We ran DD-r2SCAN on Rh on Si's site in β-Si3N4 (P63/m) (net spin 1 μB at charge -2 and 0 μB at charge -3, in a metastable form at charge -2) (remark: one charge is never the lowest (negative U); the spin is unsure) and found that its transition level above valence band (-2/-3) is 5.21 eV and its transition level below conduction band (-2/-3) is 1.74 eV.
When the SiHN(CH3)2* → N(CH3)2* + SiH* step on the Ni-terminated (100) facet of δ-Ni2Si, indexed with b < a < c is calculated with rev-vdW-DF2 (remark: not checked against measurements), the reaction energy (each species adsorbed separately) is 0.33 eV.
We ran scalar-relativistic r2SCAN on a pair of neutral Ga and As atoms in vacuum (lowest electronic state identified) and found that its highest occupied orbital energy (0.6 Å apart) is -2.41 eV, its highest occupied orbital energy (0.7 Å apart) is -2.24 eV, its highest occupied orbital energy (0.8 Å apart) is -6.99 eV, its highest occupied orbital energy (0.9 Å apart) is -7.52 eV, its highest occupied orbital energy (1 Å apart) is -7.77 eV and its highest occupied orbital energy (1.1 Å apart) is -7.51 eV.
When a pair of neutral Be and Al atoms in vacuum (head-on approach along the lowest potential curve found, at the stated c.m. energy) is calculated with scalar-relativistic CCSD(T) (remark: not checked against measurements), the distance of closest approach (at 1000 eV) is 0.2298 Å and the distance of closest approach (at 3000 eV) is 0.1223 Å.
When Ta3AlC2 (P63/mmc) ((11-20) top surface, current along [1-100], single crystal with fully diffuse surfaces) is calculated with r2SCAN + a Boltzmann size-effect model (remark: not checked against measurements; its bulk resistivity comes from a calculation that missed its lab check), the square-wire resistivity at 295 K (5 nm wide) is 150 μΩ cm, the square-wire resistivity at 295 K (10 nm wide) is 88.3 μΩ cm and the square-wire resistivity at 295 K (20 nm wide) is 56.2 μΩ cm.
When the gas-phase dissociative ionization e⁻ + GeCl3Br → GeCl2Br⁺ + Cl + 2 e⁻ is calculated with r2SCAN-D4//ωB97X-D3(BJ) (remark: not checked against measurements), the thermochemical threshold energy at 0 K is 12.09 eV.
We ran RPBE//PBE0-D3(BJ) on the gas-phase reaction SiH3OCH(CH2N(CH3)2)(CH3) → CH3N(CH3)CH2C(CH3)O + SiH4 (remark: not checked against measurements) and found that its reaction enthalpy at 298 K is 85.1 kJ/mol.
When an As dopant on an Al site in α-Al2O3 (charge 0, atom: As with 6 O at 2.03 to 2.14 Å, part of the defect) is calculated with HSE06 ΔSCF on r2SCAN geometries (remark: such values missed their lab check), the core-level As 3d binding-energy shift (relative to As on Al's site at charge +2) is -2.52 eV.
We ran rev-vdW-DF2 on N,N'-diisopropylformamidine adsorbed on bare Cu(111) (molecularly adsorbed at 0.67 per nm²) and found that its shortest bond from adsorbate N to surface Cu is 2.03 Å.
We ran harmonic transition-state theory on RPBE//rev-vdW-DF2 on AlHCl* → AlCl* + H* on Al/Ir-terminated IrAl(110) (remark: a bond is so stretched that an adsorbate may be little more than its pieces) and found that its log10 of the forward rate constant in s⁻¹ (200 °C) is 12.1, its log10 of the forward rate constant in s⁻¹ (300 °C) is 12.3 and its log10 of the forward rate constant in s⁻¹ (400 °C) is 12.5.
When the gas-phase dissociation Hf(OMe) → Hf + OCH3 is calculated with PBE0-D3(BJ)//ωB97X-D3(BJ) (remark: not checked against measurements; an atom's spin-orbit lowering may be too small), the bond dissociation energy at 0 K is 5.08 eV.
We ran optB88-vdW//rev-vdW-DF2 on Mo(NH3)F6*-to-Mo(NH2)(HF)F5* conversion on Mo/N-terminated beta-Mo2N(001) (remark: the same calculation in rev-vdW-DF2 missed its lab check; the program warned about an electronic state; only an estimate, as no saddle converged) and found that its activation barrier from the adsorbed reactant is 1.72 eV.
We ran r2SCAN+rVV10 on a freestanding Ga2O3 membrane with (-201) faces and 6 cation layers, taken from the β polymorph (C2/m) (bare slab, Miller indices for a 12.2 × 3.0 × 5.8 Å cell) (remark: not checked against measurements) and found that its mean bond length in cation layer 1 (counted from the surface, mean of both faces) is 1.915 Å, its mean bond length in cation layer 2 (counted from the surface, mean of both faces) is 1.927 Å and its mean bond length in cation layer 3 (counted from the surface, mean of both faces) is 1.930 Å.
We ran LAK + Boltzmann transport on Ti-adsorbed NiAl(100) (CsCl prototype, Al-terminated, one adsorbate atom per supercell) (131 Å² surface supercell) (remark: the same calculation in r2SCAN missed its lab check on pure metals) and found that its diffuseness 1 - p of electron scattering (share of drift momentum lost, 0 if specular) is 0.341, its added resistivity times thickness per surface of a thick film is 3.85 μΩ cm nm, its diffuse-scattering cross-section per defect is 41.9 Å² and its rise in resistivity times thickness over the clean surface's, scaled to one defect per nm² is 4.73 μΩ cm nm.
When diffusion of interstitial Cr in m-ZrO2 (path: the lowest for long-range travel along one line, charge +3) is calculated with HSE06 (remark: a rival form or path lies close; the supercell may bias an open shell's anisotropy; not checked against measurements), the lowest principal value of the saddle's elastic dipole less the ground state's orientation average (positive if it expands the crystal) is -1.9 eV, the middle principal value of the saddle's elastic dipole less the ground state's orientation average (positive if it expands the crystal) is 10.7 eV and the highest principal value of the saddle's elastic dipole less the ground state's orientation average (positive if it expands the crystal) is 16.1 eV.
We ran PBE0-D3(BJ) on the gas-phase reaction SiMe3(Me-amd) → SiMe3 + Me-amd (Me-amd: N,N'-dimethylacetamidinato) and found that its shortest Si-N distance to the leaving ligand in the reactant is 1.779 Å, its longest Si-N distance to the leaving ligand in the reactant is 2.770 Å, its total Wiberg-Mayer bond order to the leaving ligand is 0.81, its relaxed force constant of the bond that breaks is 331 N/m, its Bader charge on the leaving ligand in the reactant is -0.80 e and its electronic dissociation energy to unrelaxed fragments is 422 kJ/mol.
When dissociative attachment (e + V(OH) → OH⁻ + V, gas phase) is calculated with PBE0-D3(BJ)//ωB97X-D3(BJ) (remark: not checked against measurements; a ground state's spin is unsure), the thermochemical threshold energy at 0 K is 3.14 eV.
We ran PBEsol + Boltzmann transport with a constant mean free path on Ag4Lu (I4/m) (r²SCAN geometry) (remark: the same calculation in r2SCAN missed its lab check) and found that its apparent carrier density from the size of the mean Hall coefficient at 295 K is 3.04 ×10²² cm⁻³ and its Hall mobility at 295 K per nm of mean free path is 1.32 cm²/(V s).
When the etch step H2O2(g) → H2O (near the surface, with no covalent bond to it) + O (on its neighbour Si and a further Si), with the surface's Si-Si parted (the first reaction of H2O2 near the Si-Si back bond of (*Ge)(*Si)(*SiH)SiH; Ge in place of one of the site's Si neighbours) on H-terminated Si(100)-(2×1), one H per dimer atom (1.18 nm² surface cell) is calculated with RPBE//r2SCAN+rVV10 (remark: not checked against measurements), the adsorption energy before reaction (negative if bound) is 0.14 eV and the reaction energy (from the separated reactants to the product) is -3.94 eV.
We ran r2SCAN on r2SCAN+rVV10 geometries on an N atom (in C6H18HfN3; bonded to 2 C and Hf; N-C 1.45 to 1.47 Å, N-Hf 2.07 Å) of the adsorbed product of the step Hf(NMe2)4 → Hf(NMe2)3* + NMe2* on bare r-TiO2(110) (rutile phase) (θ = 0.87 nm⁻²) (remark: the product may have lower forms) and found that its Bader charge of N (ground state) is -1.30 e, its Bader charge of N (with the core hole, counting its charge) is -1.20 e and its adsorbate's gain of Bader electrons with the core hole (which overstates the charge transfer) is 0.22.
When the gas-phase abstraction Ru(PhEt)(chd) + OH → Ru(cyclo[C(CHCH3)CHCHCHCHCH])(chd) + H2O (PhEt: ethylbenzene, chd: 1,3-cyclohexadiene) is calculated with ωB97X-D3(BJ), the activation entropy at 298 K and 1 bar (from separated reactants, doublet path) is -152.8 J/(mol K) and the zero-point contribution to the activation enthalpy (from separated reactants, doublet path) is -2.5 kJ/mol.
We ran rev-vdW-DF2 on r2SCAN+rVV10 geometries on one Na atom on a perfect, vacancy-free 1T-SnS2 ML sheet (freestanding) (remark: the same calculation in r2SCAN+rVV10 missed its lab check) and found that its binding energy (at its deepest site, against the free atom, positive if bound) is 2.29 eV and its energy relative to the free atom (at the transition state for passing through) is 1.26 eV.
When a free-standing (-101) film of 8 cation layers cut from monoclinic (P21/c) HfO2 (with 2 H2O taken up on each face per 35 Å² cell) is calculated with PBEsol on r2SCAN+rVV10 geometries (remark: not checked against measurements; sensitive to the arrangement of H), the magnitude of the difference between its faces' vacuum levels is 0.00 eV.
We ran harmonic transition-state theory on optB88-vdW//rev-vdW-DF2 on the step Al(acac)_ad → Al_ad + acac_ad on the Rh(211) slab (acac: acetylacetonate) (remark: the same calculation in rev-vdW-DF2 missed its lab check on barriers) and found that its log10 of the forward rate constant in s⁻¹ (200 °C) is -4.9, its log10 of the forward rate constant in s⁻¹ (300 °C) is -1.7, its log10 of the forward rate constant in s⁻¹ (400 °C) is 0.5 and its log10 of the backward rate constant in s⁻¹ (300 °C, per site at unit coverages) is 4.7.
We ran transition-state theory on r2SCAN+rVV10 on MoCl5 adsorbed on a full inhibitor layer of 1,2-ethanedithiol (bound by ethanedithiol → C2H4* + 2 S* + H2; 2.0 per nm²) on bare W(110) (1.48 nm² cell) (remark: not checked against measurements; with estimated vibrations) and found that its Arrhenius activation energy of molecular desorption (400 °C) is 1.30 eV, its log10 of the prefactor of molecular desorption in s⁻¹ (400 °C) is 18.7, its log10 of the rate constant of molecular desorption in s⁻¹ (250 °C) is 6.2, its log10 of the rate constant of molecular desorption in s⁻¹ (400 °C) is 9.0 and its log10 of the rate constant of molecular desorption in s⁻¹ (550 °C) is 10.7.
We ran LAK with a full core hole on r2SCAN geometries on an O atom (neighbours Ga at 1.89 Å (which has 5 O), In at 2.08 Å (6 O), In at 2.20 Å (6 O)) in low-density non-crystalline InGaZnO4 (mass density 5.53 g/cm³) (sample 1, generated by quenching, no defect introduced, smeared by 1 eV, energy axis anchored to the peak position measured for ZnO) (remark: such values missed their lab check; a learned potential made the glass) and found that its onset of the O K-edge absorption (where the cross-section reaches 0.25 Mb) is 531.09 eV, its centroid of the O K-edge absorption (over 528 to 548 eV) is 538.34 eV, its peak energy of the O K-edge absorption (1st of 5 peaks) is 532.8 eV, its peak energy of the O K-edge absorption (2nd of 5 peaks) is 534.1 eV, its peak energy of the O K-edge absorption (3rd of 5 peaks) is 538.6 eV and its peak energy of the O K-edge absorption (4th of 5 peaks) is 540.5 eV.
We ran rev-vdW-DF2 on the reaction Rh(CH3CH(CH2)CH3)F* → Rh(CH3CH(CH2)CH3)* + F* on Al/Rh-terminated RhAl(110) and found that its Rh-F distance in the transition state (breaking bond) is 2.76 Å, its magnitude of the transition state's imaginary frequency (rigid slab) is 116 cm-1, its net Bader charge on the adsorbate in the transition state is -1.39 e and its zero-point correction to the forward barrier is 0.01 eV.
We ran rev-vdW-DF2 on atomic F overlayer on the Si-Ti co-terminated (0001) face of Ti5Si3 (surface cell area 1.44 nm²) (remark: not checked against measurements) and found that its mean formation energy per adsorbate (4.2 per nm², against F2(g)) is -4.78 eV, its mean formation energy per adsorbate (6.3 per nm², against F2(g)) is -4.53 eV and its mean formation energy per adsorbate (8.3 per nm², against F2(g)) is -4.32 eV.
We ran r2SCAN+rVV10 on rev-vdW-DF2 geometries on one Nb atom on substrate-free monolayer 1H-TaS2 with one vacant Ta site (remark: this method missed its lab check; noisy, as this method makes the sheet falsely magnetic) and found that its binding energy (at its deepest site, against the free atom, positive if bound) is 12.75 eV and its energy relative to an adatom on the pristine sheet (at its deepest site) is -6.82 eV.
When interfacial O in the Ir(111)/Ti-TiN(111) coincidence interface (Ti-terminated TiN) (area per solute 1.02 nm², supercell with 16:13 surface cells, rotation angle 13.9°, in-plane strains in TiN of 0.8% and 0.8%) is calculated with PBEsol (remark: the same calculation in r2SCAN missed its lab check; an idealized interface, with no sites tried inside the TiN; the conductor would break within itself first), the Rice-Wang change in the work of separation per solute atom (negative if embrittling) (solute on the Ir fracture surface) is -0.83 eV.
When the reaction Si-O + H2O → Si-OH + H-O of one molecule with one Si-O bond in amorphous-phase Al2SiO5 (minimum over the sampled bonds of this type) is calculated with PBE0-D3(BJ) on r2SCAN+rVV10 geometries (remark: the same calculation in r2SCAN+rVV10 missed its lab check on reaction energies; a learned potential made the glass; the search is unsure in glasses with a metal), the reaction energy (from the free gas and the empty glass, negative if favourable) is -1.03 eV.
We ran transition-state theory with Eckart tunneling on ωB97M-V//ωB97X-D3(BJ) on the gas-phase protolysis Ru(C2H5)Cp(CO)2 + CH3OH → Ru(CH3O)Cp(CO)2 + C2H6 (remark: this method missed its lab check on rates) and found that its log10 of the rate constant in cm³ molecule⁻¹ s⁻¹ (100 °C, high-pressure limit) is -44.2, its log10 of the rate constant in cm³ molecule⁻¹ s⁻¹ (200 °C, high-pressure limit) is -38.0, its log10 of the rate constant in cm³ molecule⁻¹ s⁻¹ (300 °C, high-pressure limit) is -33.9 and its log10 of the rate constant in cm³ molecule⁻¹ s⁻¹ (400 °C, high-pressure limit) is -31.0.